DFT results

Mg₃SbN (space group Pm3̄m) by HSE06 with spin-orbit coupling → linear spin-splitting coefficient at the conduction band minimum (HSE06) 0.00 eV Å, Rashba character of the spin texture around the conduction band minimum in HSE06 0.00 %, HSE06 VBM valley splitting 0.000 meV, offset of the smallest direct gap above the band gap from the HSE06 hybrid functional with spin-orbit interaction 0.15 eV